Formula	Symmetry	Method	Result	experimental value
Li8Fe3N6	Cc	r2SCAN	mass per unit volume 3.10 g/cm3; cohesive energy per atom 3.76 eV/atom; electronic density of states at the Fermi level N(EF) 0.057 per eV per atom	-
rhombohedral ThFe₄Sm₃O₁₂	R3, no. 146	HSE06	mean atomic volume 12.0 Å^3/atom	-
rhombohedral Re₃S₂Br₅	R3, no. 146	r2SCAN+rVV10	enthalpy of formation -0.51 eV/atom	-
TiW2Al	Fm-3m	PBE	mean atomic volume 15.7 Å^3/atom	-
KCd4P3	P4/mmm	PET-MAD, harmonic (on a structure that the potential relaxed and DFT didn't)	frequency of the softest zone-centre optic mode with a machine-learning interatomic potential (negative when imaginary) 42 cm^-1; highest Γ-point phonon frequency without LO-TO splitting (machine-learning potential) 266 cm^-1; phonon ω_min over cell-doubling q (ML potential, < 0 if imaginary) 7 cm^-1; largest imaginary phonon frequency from a machine-learning potential (given as negative, 0 if none) 0 cm^-1; maximum phonon frequency (machine-learning potential) 275 cm^-1; MLIP-predicted mean phonon wavenumber 133 cm^-1	-
NiTaTe2	Pmna	r2SCAN+rVV10	enthalpy of formation -0.42 eV/atom	-
TlHg2SbTe4	R-3m	HSE06	calculated smallest valence-to-conduction band separation at the same k-point 0.83 eV	-
monoclinic Co₂AgCl₆	P2₁/m, no. 11	r2SCAN+U	mean atomic volume 23.4 Å^3/atom	-
KSbO2	C2/c	r2SCAN	mean atomic volume 18.8 Å^3/atom	-
rhombohedral La₃Ba₅As₆	R3, no. 146	r2SCAN	mass per unit volume 5.70 g/cm3; E_compound − E_competing phases 58 meV atom⁻¹; cohesive energy per atom 4.25 eV/atom; electronic density of states at the Fermi level N(EF) 0.54 per eV per atom	-
rhombohedral Ni₃CoMg₂	R-3m, no. 166	r2SCAN	enthalpy of formation -0.11 eV/atom	-
monoclinic AlPt₄Si	P2₁/m, no. 11	r2SCAN	magnetization M 0.00 μB per atom	-
double perovskite MoMnSr₂O₆	P2₁/c, no. 14	r2SCAN	mass per unit volume 5.53 g/cm3; E_compound − E_competing phases -9 meV atom⁻¹; cohesive energy per atom 5.63 eV/atom	MoMnSr2O6 ((NH4)3FeF6 type, Fm-3m): density = 5.516 g/cm³ (X-ray density)
monoclinic Al₂Eu₃P₄	C2/c, no. 15	r2SCAN	calculated bandgap 0.00 eV	-
monoclinic WRb₂O₄	C2/m, no. 12	PBE	mass per unit volume 4.60 g/cm3; E_compound − E_competing phases -151 meV atom⁻¹; cohesive energy per atom 5.42 eV/atom	-
tetragonal YOBr	P4/nmm, no. 129	r2SCAN	mean atomic volume 21.1 Å^3/atom	-